Task: estimate the r2SCAN+rVV10 result for monoclinic ZnY$_{4}$Se$_{2}$ (C2/m, monoclinic).
Answer: bare conduction-electron plasma energy E$_{p}$ 2.79 eV, lowest of the three principal unscreened plasma energies 2.20 eV, position of the lowest plasmon resonance 13.12 eV, plasmonic quality factor −ε$_{1}$/ε$_{2}$ at 633 nm 0.05, solar-weighted absorptance of an optically thick sample 52 % and visible light transmittance of a 10 nm film 42 %

Q: What does r2SCAN give for tetragonal In$_{5}$CoYb (P4/mmm, tetragonal)?
A: The bare conduction-electron plasma energy E$_{p}$ is 2.96 eV, the lowest of the three principal unscreened plasma energies is 2.88 eV, the position of the lowest plasmon resonance is 12.36 eV, the plasmonic quality factor −ε$_{1}$/ε$_{2}$ at 633 nm is 0.23, the solar-weighted absorptance of an optically thick sample is 35 % and the visible light transmittance of a 10 nm film is 14 %.

Task: estimate the r2SCAN result for tetragonal Rh$_{3}$HfLa$_{2}$As$_{4}$ (P$\bar{4}$m2, tetragonal).
Answer: bare conduction-electron plasma energy E$_{p}$ 2.67 eV, lowest of the three principal unscreened plasma energies 0.81 eV, position of the lowest plasmon resonance 16.47 eV, solar-weighted absorptance of an optically thick sample 51 %, visible light transmittance of a 10 nm film 30 % and width of the hyperbolic region 0.00 eV

Q: What does r2SCAN give for CaGa5 (I4/mmm)?
A: The bare conduction-electron plasma energy E$_{p}$ is 5.17 eV, the lowest of the three principal unscreened plasma energies is 1.48 eV, the position of the lowest plasmon resonance is 13.50 eV, the solar-weighted absorptance of an optically thick sample is 37 %, the visible light transmittance of a 10 nm film is 16 % and the width of the hyperbolic region is 0.53 eV.

Q: What does r2SCAN give for CaNi4Al8 (I4/mmm)?
A: The bare conduction-electron plasma energy E$_{p}$ is 4.15 eV, the lowest of the three principal unscreened plasma energies is 3.61 eV, the position of the lowest plasmon resonance is 16.56 eV, the solar-weighted absorptance of an optically thick sample is 41 %, the visible light transmittance of a 10 nm film is 27 % and the width of the hyperbolic region is 0.00 eV.

Task: estimate the r2SCAN result for Y3RuIn3Ge2 (P-62m).
Answer: bare conduction-electron plasma energy E$_{p}$ 2.06 eV, lowest of the three principal unscreened plasma energies 1.86 eV, position of the lowest plasmon resonance 13.92 eV, solar-weighted absorptance of an optically thick sample 50 %, visible light transmittance of a 10 nm film 22 % and width of the hyperbolic region 0.00 eV

Q: What does r2SCAN give for tetragonal Pt$_{5}$ZrSc$_{4}$ (P4/mmm, tetragonal)?
A: The bare conduction-electron plasma energy E$_{p}$ is 6.41 eV, the lowest of the three principal unscreened plasma energies is 5.58 eV, the position of the lowest plasmon resonance is 2.68 eV, the width of the transparent window on the high-energy side of the plasmon is 0.00 eV, the plasmonic quality factor −ε$_{1}$/ε$_{2}$ at 633 nm is 0.92 and the solar-weighted absorptance of an optically thick sample is 33 %.

Task: estimate the r2SCAN result for cubic ZnPd$_{12}$Y$_{4}$ (Im$\bar{3}$m, cubic).
Answer: bare conduction-electron plasma energy E$_{p}$ 3.14 eV, position of the lowest plasmon resonance 9.55 eV, solar-weighted absorptance of an optically thick sample 46 %, visible light transmittance of a 10 nm film 16 % and ⟨ε$_{2}$^inter⟩ (800–2500 nm) 14

Task: estimate the r2SCAN result for La2AgZn4Ge3 (P-4m2).
Answer: bare conduction-electron plasma energy E$_{p}$ 2.97 eV, lowest of the three principal unscreened plasma energies 1.36 eV, position of the lowest plasmon resonance 13.28 eV, solar-weighted absorptance of an optically thick sample 44 %, visible light transmittance of a 10 nm film 18 % and width of the hyperbolic region 0.00 eV

Q: What does r2SCAN give for YbAu (Pnma)?
A: The bare conduction-electron plasma energy E$_{p}$ is 3.25 eV, the lowest of the three principal unscreened plasma energies is 2.77 eV, the position of the lowest plasmon resonance is 11.11 eV, the plasmonic quality factor −ε$_{1}$/ε$_{2}$ at 633 nm is 0.86, the solar-weighted absorptance of an optically thick sample is 36 % and the visible light transmittance of a 10 nm film is 39 %.

Q: What does r2SCAN give for hexagonal Ti$_{4}$GeC$_{2}$Bi (P$\bar{6}$m2, hexagonal)?
A: The bare conduction-electron plasma energy E$_{p}$ is 4.96 eV, the lowest of the three principal unscreened plasma energies is 2.38 eV, the position of the lowest plasmon resonance is 16.87 eV, the solar-weighted absorptance of an optically thick sample is 43 %, the visible light transmittance of a 10 nm film is 27 % and the width of the hyperbolic region is 0.00 eV.

Task: estimate the r2SCAN result for tetragonal Ga$_{3}$Au$_{4}$Ba$_{2}$Sb (P$\bar{4}$m2, tetragonal).
Answer: bare conduction-electron plasma energy E$_{p}$ 3.72 eV, lowest of the three principal unscreened plasma energies 2.28 eV, position of the lowest plasmon resonance 11.05 eV, plasmonic quality factor −ε$_{1}$/ε$_{2}$ at 633 nm 0.35, solar-weighted absorptance of an optically thick sample 38 % and visible light transmittance of a 10 nm film 25 %

Q: What does r2SCAN give for orthorhombic In$_{2}$ZnMg$_{2}$ (Amm2, orthorhombic)?
A: The bare conduction-electron plasma energy E$_{p}$ is 8.75 eV, the lowest of the three principal unscreened plasma energies is 7.87 eV, the position of the lowest plasmon resonance is 11.52 eV, the plasmonic quality factor −ε$_{1}$/ε$_{2}$ at 633 nm is 1.1, the solar-weighted absorptance of an optically thick sample is 15 % and the visible light transmittance of a 10 nm film is 14 %.

Task: estimate the r2SCAN result for cubic SnFeRu$_{2}$ (Fm$\bar{3}$m, cubic).
Answer: bare conduction-electron plasma energy E$_{p}$ 4.82 eV, position of the lowest plasmon resonance 9.03 eV, solar-weighted absorptance of an optically thick sample 45 %, visible light transmittance of a 10 nm film 14 % and ⟨ε$_{2}$^inter⟩ (800–2500 nm) 14

Q: What does r2SCAN give for tetragonal In$_{3}$ZnLa (I4mm, tetragonal)?
A: The bare conduction-electron plasma energy E$_{p}$ is 3.48 eV, the lowest of the three principal unscreened plasma energies is 2.29 eV, the position of the lowest plasmon resonance is 11.78 eV, the plasmonic quality factor −ε$_{1}$/ε$_{2}$ at 633 nm is 0.13, the solar-weighted absorptance of an optically thick sample is 36 % and the visible light transmittance of a 10 nm film is 16 %.

Task: estimate the r2SCAN+rVV10 result for rhombohedral BiSn$_{2}$As (R$\bar{3}$m, rhombohedral).
Answer: bare conduction-electron plasma energy E$_{p}$ 8.57 eV, lowest of the three principal unscreened plasma energies 8.26 eV, position of the lowest plasmon resonance 14.94 eV, plasmonic quality factor −ε$_{1}$/ε$_{2}$ at 633 nm 1.7, solar-weighted absorptance of an optically thick sample 15 % and visible light transmittance of a 10 nm film 15 %

Task: estimate the r2SCAN result for trigonal Ga$_{4}$Zn$_{2}$Ag$_{2}$Mg$_{3}$ (P$\bar{3}$m1, trigonal).
Answer: bare conduction-electron plasma energy E$_{p}$ 6.33 eV, lowest of the three principal unscreened plasma energies 5.99 eV, position of the lowest plasmon resonance 12.24 eV, plasmonic quality factor −ε$_{1}$/ε$_{2}$ at 633 nm 0.36, solar-weighted absorptance of an optically thick sample 27 % and visible light transmittance of a 10 nm film 15 %

Task: estimate the r2SCAN result for orthorhombic InAuAg$_{2}$Ba (Imm2, orthorhombic).
Answer: bare conduction-electron plasma energy E$_{p}$ 4.91 eV, lowest of the three principal unscreened plasma energies 4.11 eV, plasmonic quality factor −ε$_{1}$/ε$_{2}$ at 633 nm 1.2, solar-weighted absorptance of an optically thick sample 31 %, visible light transmittance of a 10 nm film 40 % and width of the hyperbolic region 0.00 eV

Q: What does r2SCAN give for tetragonal RuZr$_{5}$ (P4/mmm, tetragonal)?
A: The bare conduction-electron plasma energy E$_{p}$ is 4.34 eV, the lowest of the three principal unscreened plasma energies is 2.73 eV, the position of the lowest plasmon resonance is 16.84 eV, the solar-weighted absorptance of an optically thick sample is 38 %, the visible light transmittance of a 10 nm film is 21 % and the width of the hyperbolic region is 0.00 eV.

Q: What does r2SCAN give for LaNi4In (F-43m)?
A: The bare conduction-electron plasma energy E$_{p}$ is 2.21 eV, the position of the lowest plasmon resonance is 13.31 eV, the plasmonic quality factor −ε$_{1}$/ε$_{2}$ at 633 nm is 0.18, the solar-weighted absorptance of an optically thick sample is 41 %, the visible light transmittance of a 10 nm film is 28 % and the ⟨ε$_{2}$^inter⟩ (800–2500 nm) is 54.

Task: estimate the r2SCAN+rVV10 result for trigonal InGe$_{2}$SbTe$_{5}$ (P3m1, trigonal).
Answer: bare conduction-electron plasma energy E$_{p}$ 1.62 eV, lowest of the three principal unscreened plasma energies 1.52 eV, position of the lowest plasmon resonance 15.94 eV, solar-weighted absorptance of an optically thick sample 43 %, visible light transmittance of a 10 nm film 12 % and width of the hyperbolic region 0.00 eV

Q: What does r2SCAN give for tetragonal Ga$_{2}$Ru$_{2}$Mg (P4/mbm, tetragonal)?
A: The bare conduction-electron plasma energy E$_{p}$ is 2.47 eV, the lowest of the three principal unscreened plasma energies is 2.41 eV, the position of the lowest plasmon resonance is 19.07 eV, the plasmonic quality factor −ε$_{1}$/ε$_{2}$ at 633 nm is 0.18, the solar-weighted absorptance of an optically thick sample is 47 % and the visible light transmittance of a 10 nm film is 37 %.

Q: What does r2SCAN give for trigonal ZnRh$_{2}$Ti$_{3}$ (P$\bar{3}$m1, trigonal)?
A: The bare conduction-electron plasma energy E$_{p}$ is 4.12 eV, the lowest of the three principal unscreened plasma energies is 3.72 eV, the position of the lowest plasmon resonance is 14.67 eV, the plasmonic quality factor −ε$_{1}$/ε$_{2}$ at 633 nm is 0.18, the solar-weighted absorptance of an optically thick sample is 40 % and the visible light transmittance of a 10 nm film is 28 %.

Task: estimate the r2SCAN+rVV10 result for tetragonal CuLa$_{2}$Sb$_{4}$ (P$\bar{4}$m2, tetragonal).
Answer: bare conduction-electron plasma energy E$_{p}$ 4.45 eV, lowest of the three principal unscreened plasma energies 1.36 eV, position of the lowest plasmon resonance 14.69 eV, solar-weighted absorptance of an optically thick sample 46 %, visible light transmittance of a 10 nm film 38 % and width of the hyperbolic region 0.36 eV

Task: estimate the r2SCAN result for rhombohedral RhNi$_{3}$Ti$_{4}$ (R$\bar{3}$m, rhombohedral).
Answer: bare conduction-electron plasma energy E$_{p}$ 3.45 eV, position of the lowest plasmon resonance 14.72 eV, solar-weighted absorptance of an optically thick sample 42 %, visible light transmittance of a 10 nm film 33 %, width of the hyperbolic region 0.00 eV and ⟨ε$_{2}$^inter⟩ (800–2500 nm) 45

Q: What does r2SCAN give for tetragonal Al$_{2}$AuSc$_{3}$ (P4/mmm, tetragonal)?
A: The bare conduction-electron plasma energy E$_{p}$ is 3.38 eV, the lowest of the three principal unscreened plasma energies is 2.55 eV, the position of the lowest plasmon resonance is 13.32 eV, the plasmonic quality factor −ε$_{1}$/ε$_{2}$ at 633 nm is 0.11, the solar-weighted absorptance of an optically thick sample is 43 % and the visible light transmittance of a 10 nm film is 25 %.

Task: estimate the r2SCAN result for orthorhombic In$_{5}$Ag$_{2}$Ca (Immm, orthorhombic).
Answer: bare conduction-electron plasma energy E$_{p}$ 5.18 eV, lowest of the three principal unscreened plasma energies 4.60 eV, position of the lowest plasmon resonance 10.51 eV, plasmonic quality factor −ε$_{1}$/ε$_{2}$ at 633 nm 0.94, solar-weighted absorptance of an optically thick sample 26 % and visible light transmittance of a 10 nm film 18 %

Task: estimate the r2SCAN result for monoclinic NiFe$_{3}$ (P2/m, monoclinic).
Answer: bare conduction-electron plasma energy E$_{p}$ 6.70 eV, lowest of the three principal unscreened plasma energies 6.39 eV, position of the lowest plasmon resonance 7.06 eV, plasmonic quality factor −ε$_{1}$/ε$_{2}$ at 633 nm 0.29, solar-weighted absorptance of an optically thick sample 35 % and visible light transmittance of a 10 nm film 24 %

Q: What does r2SCAN give for tetragonal Pt$_{4}$Ca$_{2}$GeAs$_{3}$ (P$\bar{4}$m2, tetragonal)?
A: The bare conduction-electron plasma energy E$_{p}$ is 4.27 eV, the lowest of the three principal unscreened plasma energies is 3.62 eV, the position of the lowest plasmon resonance is 15.00 eV, the plasmonic quality factor −ε$_{1}$/ε$_{2}$ at 633 nm is 0.47, the solar-weighted absorptance of an optically thick sample is 43 % and the visible light transmittance of a 10 nm film is 42 %.

Q: What does r2SCAN give for orthorhombic IrRhNiSc (Pmmm, orthorhombic)?
A: The bare conduction-electron plasma energy E$_{p}$ is 5.70 eV, the lowest of the three principal unscreened plasma energies is 5.27 eV, the position of the lowest plasmon resonance is 11.76 eV, the plasmonic quality factor −ε$_{1}$/ε$_{2}$ at 633 nm is 0.29, the solar-weighted absorptance of an optically thick sample is 33 % and the visible light transmittance of a 10 nm film is 20 %.

Task: estimate the r2SCAN result for cubic SnGaRu$_{2}$ (Fm$\bar{3}$m, cubic).
Answer: bare conduction-electron plasma energy E$_{p}$ 6.38 eV, position of the lowest plasmon resonance 19.73 eV, solar-weighted absorptance of an optically thick sample 45 %, visible light transmittance of a 10 nm film 26 % and ⟨ε$_{2}$^inter⟩ (800–2500 nm) 4.6

Q: What does r2SCAN give for tetragonal MnMo$_{4}$Ta$_{5}$ (P4/mmm, tetragonal)?
A: The bare conduction-electron plasma energy E$_{p}$ is 6.74 eV, the lowest of the three principal unscreened plasma energies is 5.86 eV, the position of the lowest plasmon resonance is 15.06 eV, the plasmonic quality factor −ε$_{1}$/ε$_{2}$ at 633 nm is 0.04, the solar-weighted absorptance of an optically thick sample is 36 % and the visible light transmittance of a 10 nm film is 23 %.